The (101) face of Zr₄In₂N (space group #141) (8.7 Å film) was studied in HISS, where its computed band gap equals 0.00 eV.
A sheet of Sr₂ZnO₂I₂ (space group #139) (1 layer) was studied in r2SCAN+D3(BJ), where its VBM depth below vacuum equals 5.42 eV.
Zn_Ag⁰ in Mg₂Sc₂Au₂AgZn (space group #115) (32-atom cell) was studied in HSE06, where its DOS near EF (about ±0.4 eV) equals 0.424 states/eV per atom.
Al_Au in TiAu₂ (space group #139) (1 in 18) was studied in PBEsol, where its substitution energy equals 0.75 eV.